1. PrSc3(BO3)4 [C2/c], (001) surface, ending in O over O and B, from the bulk band edges: hybrid DFT (HSE06) (remark: 4f levels left out) electron affinity 1.5 eV
2. La327-2222 [No. 63], (201) slab, Ni-terminated, with La and 2 O beneath: DFT (r2SCAN) site-projected magnetic moment of the outermost Ni atoms 1.29 μB